DFT results

r²SCAN predicts that the (001) surface of bowieite (Rh2S3) (top layer half a plane of S, then S and Rh) has a work function of 5.69 eV. r²SCAN predicts that the (0001) surface of CaHg2 intermetallic (space group #191) (top layer 2 Hg, then Ca) has a work function of 3.99 eV. r²SCAN+rVV10 with HSE06 band edges gives a V_P center in Cd2Ge2As3P (space group #5) a transition level above valence band (0/-1) of 0.32 eV and a transition level below conduction band (0/-1) of 0.49 eV. r²SCAN predicts that a substitutionally disordered alloy of Mo3Ge0.75Ga0.25 (space group #223) has a formation energy of -0.17 eV/atom. r²SCAN+rVV10 predicts that a substitutionally disordered alloy of Sn0.062Cd0.938S (space group #186) has a formation energy of -0.74 eV/atom. r²SCAN with HSE06 band edges predicts that a N_Te center in Cu2Al2TeSe3 (space group #5) has a transition level above valence band (0/-1) of 0.08 eV and a transition level below conduction band (0/-1) of 2.01 eV. r²SCAN+rVV10 predicts that the thallium protactinium iodide TlPaI6 (space group #12) has a layer electron affinity of 4.96 eV, a layer thickness between outermost nuclei of 4.20 Å, a layer spacing in the crystal of 6.18 Å and a shortest contact between layers of 4.12 Å. r²SCAN with HSE06 band edges predicts that an Er_Zr center in RbZr2(PO4)3 (space group #167) (Δμ at the growth limit of lowest defect ΔHf) (remark: further charges may be stable) has a formation energy with Fermi level in mid gap of 0.15 eV. r²SCAN+rVV10 with HSE06 band edges gives a V_La center in lanthanum bismuth selenide LaBi3Se6 (space group #11) a transition level above valence band (+1/-1) of 0.25 eV, a transition level below conduction band (+1/-1) of 1.32 eV, a transition level above valence band (-1/-3) of 0.46 eV and a transition level below conduction band (-1/-3) of 1.12 eV. r²SCAN gives the (010) surface of TiNiIrPt (space group Pmmm) (ending in TiPt over NiIr and, on the other side, ending in NiIr over TiPt) a mean surface energy of 2.83 J/m² and a mean tensile surface stress averaged over directions of 2.5 N/m. HSE06 predicts that the (001) surface of sodium praseodymium iridium oxide NaPr2IrO6 (space group #14) (top layer 1.5 O (out of 2 O), then NaIr, from the bulk band edges) (remark: 4f levels left out) has an ionization potential of 5.78 eV. r²SCAN predicts that C5A3 (Ca5Al6O14) has a nearest neighbours (Al–O) of 1.74 Å and a nearest neighbours (Ca–O) of 2.27 Å. CCSD(T) embedded in RPA+ predicts that interstitial Ni diffusion in gallium phosphide GaP (zinc-blende, q = 0) (remark: The region's orbitals weren't clearly set apart from the rest in both structures, so the two regions may not be alike) has a migration barrier (in all three dimensions) of 0.66 eV. r²SCAN with HSE06 band edges predicts that a vanadium dopant on a Nb site in copper niobium sulfide CuNbS3 (space group #62) (Δμ at the growth limit of lowest defect ΔHf) has a formation energy with Fermi level in mid gap of 0.60 eV. r²SCAN with HSE06 band edges gives a F_S center in stannite-type Cu2ZnSnS4 (Δμ at the growth limit of lowest defect ΔHf) a formation energy with Fermi level at valence band top (charge +1) of 0.68 eV, a formation energy with Fermi level at valence band top (charge -1) of 2.24 eV and a formation energy with Fermi level at valence band top (charge -2) of 4.23 eV. r²SCAN gives the Cl_Se-In_Zn complex in zinc-blende ZnSe a binding energy (positive if they attract) (Cl_Se(+1) + In_Zn(+1) → Cl_Se–In_Zn(+2)) of -0.55 eV. r²SCAN with HSE06 band edges gives a F_O center in NaPO3NH3 (space group #173) (atomic chemical potentials pinned by the products of host decomposition) a formation energy with Fermi level in mid gap of 0.99 eV. r²SCAN predicts that a random alloy of Sc2Ge1.5Si0.5O7 (space group C2/m) has a formation energy of -2.93 eV/atom. r²SCAN gives the (001) surface of SmBO3 (space group P-1) (ending in 2 O over Sm) (remark: 4f levels left out) a filled surface states above valence top of 0.34 eV, an empty surface states below conduction bottom of 0.34 eV and a tensile surface stress averaged over directions of 1.7 N/m. r²SCAN+rVV10 with HSE06 band edges predicts that interstitial Te in HgCd3Te4 (space group I-42m) has a zero phonon line (electron capture at charge +1) of 0.87 eV, a relaxation energy (electron capture at charge +1) of 0.18 eV, a mean phonon energy (electron capture at charge +1) of 14 meV, a lower bound on the Huang Rhys factor (electron capture at charge +1) of 13.3, a classical barrier to nonradiative capture (electron capture at charge +1) of 0.67 eV and an emission peak if radiative (electron capture at charge +1) of 0.69 eV. r²SCAN predicts that the (010) surface of Cu7Ag intermetallic (space group #47) (top layer 4 Cu, then Cu3Ag) has a work function of 4.47 eV. r²SCAN with HSE06 band edges predicts that a N_O center in Na5Pr4Si4O16F (space group #82) (8g site at (0.05, 0.18, 0.22)) (remark: 4f levels left out) has a transition level above valence band (+1/0) of 1.47 eV, a transition level below conduction band (+1/0) of 4.77 eV, a transition level above valence band (0/-1) of 2.59 eV and a transition level below conduction band (0/-1) of 3.65 eV. r²SCAN+rVV10 predicts that the (110) surface of Rb2PuO2Cl4 (space group #12) (top layer Cl, then Rb, from the bulk band edges) has an ionization potential of 6.37 eV. r²SCAN+rVV10 gives a substitutionally disordered alloy of ScAs0.5Sb0.5 (space group #225) a mean nearest neighbour distances (Sc–Sb) of 2.89 Å and a mean nearest neighbour distances (Sc–As) of 2.78 Å. PBE0 predicts that the V_O-V_Y complex in cubic Y2O3 (space group #206) (remark: the host may rearrange around v_O–v_Y(+2)) has a binding energy (positive if they attract) (v_O(+2) + v_Y(0) → v_O–v_Y(+2)) of 1.58 eV. r²SCAN predicts that interstitial H diffusion in indium oxide In2O3 (space group #206) (bixbyite, q = +1) has a migration barrier (in all three dimensions) of 0.81 eV. r²SCAN predicts that the (110) surface of rock-salt PrO (top layer PrO, then PrO) has a work function of 3.01 eV. r²SCAN+U predicts that the (110) surface of clinopyroxene SrCoGe2O6 (top layer O, then CoO) has an outer atoms move out from slab middle (O) of 0.00 Å. r²SCAN with HSE06 band edges predicts that a C_O center in LaOS (space group #64) (remark: further charges may be stable) has a transition level above valence band (0/-1) of 0.79 eV, a transition level below conduction band (0/-1) of 1.71 eV, a transition level above valence band (-1/-2) of 1.40 eV and a transition level below conduction band (-1/-2) of 1.10 eV. r²SCAN predicts that the (100) surface of monoclinic Ca2Nb2O7 (top layer half a plane of O, then Nb) has a surface energy of 1.08 J/m2. r²SCAN with HSE06 band edges gives a Li_Sr center in strontium copper zinc oxide Sr9Cu2Zn4O14 (space group #12) (on the 4i (0.19, 0, 0.07) site) (remark: further charges may be stable) an emission width at 300 K (electron capture at charge 0) of 0.55 eV. r²SCAN+rVV10 with HSE06 band edges gives Ge on B's site in BPS4 (space group I222) an emission width at 300 K (hole capture at charge 0) of 0.38 eV.